Within r2SCAN+rVV10, one triplet O2 molecule in non-crystalline HfSiO$_{4}$ (at one cell's bottleneck, in a ring of 3 Hf, 4 Si and 7 O atoms, centred 1.56 Å from the nearest atom of the undisturbed glass, closest contact O to O 2.44 Å, at the transition state) (remark: a learned potential made the glass; the search can miss sites where the gas takes an electron or reacts) is found to have a harmonic wavenumber ν̃ of the highest-frequency guest mode in a rigid glass matrix of 1500 cm-1, a 2nd highest guest harmonic frequency in the frozen-host approximation of 300 cm-1, a 3rd highest harmonic eigenfrequency of the guest with the glass immobilised of 270 cm-1, a 4th highest harmonic frequency of the guest (host atoms fixed) of 150 cm-1 and a 5th highest harmonic frequency of the guest (host atoms fixed) of 130 cm-1.

Within r2SCAN+rVV10, one NH3 molecule in hydrogenated amorphous silicon, with 10% H (modelled as H12Si108) (at one cell's lowest site, centred 2.37 Å from the nearest atom of the undisturbed glass, closest contact N to Si 2.13 Å, at rest) (remark: a learned potential made the glass) is found to have a 7th highest harmonic frequency of the guest (host atoms fixed) of 620 cm-1, a 8th highest harmonic frequency of the guest (host atoms fixed) of 600 cm-1, a 9th highest harmonic frequency of the guest (host atoms fixed) of 290 cm-1, a 10th highest harmonic frequency of the guest (host atoms fixed) of 260 cm-1, a 11th highest harmonic frequency of the guest (host atoms fixed) of 210 cm-1 and a 12th highest harmonic frequency of the guest (host atoms fixed) of 150 cm-1.

Within r2SCAN+rVV10, one CH4 molecule in low-density non-crystalline SiO$_{2}$ (transition state at a single cell's bottleneck: centre to nearest atom of the empty glass 2.62 Å, ring composition 8 Si and 8 O, shortest guest–glass separation H···O 2.31 Å) (remark: the glass is a bond-switching model) is found to have a 7th highest harmonic frequency of the guest (host atoms fixed) of 1320 cm-1, a 8th highest harmonic frequency of the guest (host atoms fixed) of 1320 cm-1, a 9th highest harmonic frequency of the guest (host atoms fixed) of 1310 cm-1, a 10th highest harmonic frequency of the guest (host atoms fixed) of 300 cm-1, a 11th highest harmonic frequency of the guest (host atoms fixed) of 250 cm-1 and a 12th highest harmonic frequency of the guest (host atoms fixed) of 230 cm-1.

One He atom in organosilicate glass (SiCOH) with CH3/Si = 1/3 (Si$_{30}$C$_{10}$O$_{55}$H$_{30}$ model) (at the saddle point, passing through a ring of 13 Si and 13 O at one cell's bottleneck, centered 1.6 Å from the nearest atom of the glass before gas insertion, closest approach He to H 2.15 Å) was studied in r2SCAN+rVV10 (remark: the glass is a bond-switching model), where its harmonic wavenumber ν̃ of the highest-frequency guest mode in a rigid glass matrix equals 320 cm-1 and its 2nd highest guest harmonic frequency in the frozen-host approximation equals 220 cm-1.

Within r2SCAN+rVV10, one N2 molecule in a-SiN:H with 20 at.% H (Si$_{44}$N$_{62}$H$_{26}$ model) (at one cell's bottleneck, in a ring of 7 Si and 7 N atoms, centred 1.82 Å from the nearest atom of the undisturbed glass, closest contact N to H 2.21 Å, at the transition state) (remark: the glass is a bond-switching model; for the intact gas, which may also react with the glass) is found to have a harmonic wavenumber ν̃ of the highest-frequency guest mode in a rigid glass matrix of 2340 cm-1, a 2nd highest guest harmonic frequency in the frozen-host approximation of 460 cm-1, a 3rd highest harmonic eigenfrequency of the guest with the glass immobilised of 330 cm-1, a 4th highest harmonic frequency of the guest (host atoms fixed) of 280 cm-1 and a 5th highest harmonic frequency of the guest (host atoms fixed) of 160 cm-1.

Within r2SCAN+rVV10, one NO molecule in amorphous organosilicate dielectric (SiCOH) averaging 0.67 methyl groups per silicon atom (simulated as Si$_{27}$C$_{18}$O$_{45}$H$_{54}$) (static structure, most stable location in one simulation box, center-to-nearest-atom distance in undisturbed glass: 2.84 Å, shortest contact: N···H 2.65 Å) (remark: the glass is a bond-switching model; the search can miss sites where the gas takes an electron or reacts) is found to have a harmonic wavenumber ν̃ of the highest-frequency guest mode in a rigid glass matrix of 1990 cm-1, a 2nd highest guest harmonic frequency in the frozen-host approximation of 100 cm-1, a 3rd highest harmonic eigenfrequency of the guest with the glass immobilised of 90 cm-1, a 4th highest harmonic frequency of the guest (host atoms fixed) of 80 cm-1, a 5th highest harmonic frequency of the guest (host atoms fixed) of 70 cm-1 and a 6th highest harmonic frequency of the guest (host atoms fixed) of 50 cm-1.

One CH4 molecule in amorphous Si4O5N2 (at one cell's lowest site, centred 3.24 Å from the nearest atom of the undisturbed glass, closest contact H to O 2.46 Å, at rest) was studied in r2SCAN+rVV10 (remark: a learned potential made the glass), where its 7th highest harmonic frequency of the guest (host atoms fixed) equals 1320 cm-1, its 8th highest harmonic frequency of the guest (host atoms fixed) equals 1310 cm-1, its 9th highest harmonic frequency of the guest (host atoms fixed) equals 1300 cm-1, its 10th highest harmonic frequency of the guest (host atoms fixed) equals 230 cm-1, its 11th highest harmonic frequency of the guest (host atoms fixed) equals 200 cm-1 and its 12th highest harmonic frequency of the guest (host atoms fixed) equals 160 cm-1.

One Ar atom in non-crystalline ZrO$_{2}$ (at the TS, bottleneck of one cell, d(center–nearest atom) = 2.23 Å in the unperturbed host, guest–host d$_{min}$ = 2.59 Å for Ar···O) was studied in r2SCAN+rVV10 (remark: a learned potential made the glass; bonds of the glass change; what the saddle joins is unconfirmed; the barrier is only a lower bound for its path), where its harmonic wavenumber ν̃ of the highest-frequency guest mode in a rigid glass matrix equals 230 cm-1 and its 2nd highest guest harmonic frequency in the frozen-host approximation equals 230 cm-1.

Within r2SCAN+rVV10, one He atom in amorphous SiC:H with a hydrogen content of 42 at.% (simulation cell Si$_{40}$C$_{44}$H$_{60}$) (at the saddle point, passing through a ring of 9 Si and 9 C at one cell's bottleneck, centered 1.66 Å from the nearest atom of the glass before gas insertion, closest approach He to H 1.94 Å) (remark: the glass is a bond-switching model) is found to have a harmonic wavenumber ν̃ of the highest-frequency guest mode in a rigid glass matrix of 570 cm-1 and a 2nd highest guest harmonic frequency in the frozen-host approximation of 320 cm-1.

One CO2 molecule in P-doped silica glass (PSG, atomic P/Si = 1/8, Si$_{32}$P$_{4}$O$_{74}$ supercell) (static structure, most stable location in one simulation box, center-to-nearest-atom distance in undisturbed glass: 2.7 Å, shortest contact: C···O 2.86 Å) was studied in r2SCAN+rVV10 (remark: the glass is a bond-switching model; bonds of the glass change), where its harmonic wavenumber ν̃ of the highest-frequency guest mode in a rigid glass matrix equals 2410 cm-1, its 2nd highest guest harmonic frequency in the frozen-host approximation equals 1350 cm-1, its 3rd highest harmonic eigenfrequency of the guest with the glass immobilised equals 640 cm-1, its 4th highest harmonic frequency of the guest (host atoms fixed) equals 640 cm-1, its 5th highest harmonic frequency of the guest (host atoms fixed) equals 150 cm-1 and its 6th highest harmonic frequency of the guest (host atoms fixed) equals 120 cm-1.

Within r2SCAN+rVV10, one CO2 molecule in amorphous SiO$_{2}$ with one OH group per six Si atoms (Si$_{36}$O$_{75}$H$_{6}$ model) (static structure, most stable location in one simulation box, center-to-nearest-atom distance in undisturbed glass: 2.92 Å, shortest contact: O···H 2.23 Å) (remark: the glass is a bond-switching model) is found to have a harmonic wavenumber ν̃ of the highest-frequency guest mode in a rigid glass matrix of 2410 cm-1, a 2nd highest guest harmonic frequency in the frozen-host approximation of 1350 cm-1, a 3rd highest harmonic eigenfrequency of the guest with the glass immobilised of 640 cm-1, a 4th highest harmonic frequency of the guest (host atoms fixed) of 630 cm-1, a 5th highest harmonic frequency of the guest (host atoms fixed) of 130 cm-1 and a 6th highest harmonic frequency of the guest (host atoms fixed) of 110 cm-1.

One CH4 molecule in organosilicate glass (SiCOH) with 25% of its bridges as Si-CH$_{2}$-Si (Si$_{32}$C$_{16}$O$_{48}$H$_{32}$ model) (energetically preferred site in one glass model, centered 3.17 Å from the nearest atom of the unperturbed network, closest approach H–H at 2.69 Å, guest at rest) was studied in r2SCAN+rVV10 (remark: the glass is a bond-switching model), where its 13th highest harmonic frequency of the guest (host atoms fixed) equals 80 cm-1.